DFT-r2SCAN gives Mg segregated at the Σ9 (221)[1-10] symmetric tilt grain boundary in fcc Cu (one solute atom per 0.77 nm²) (remark: not checked against measurements) a ΔE_seg,FS from substitutional bulk Cu, solute in as-cleaved position, negative if bound of -0.56 eV.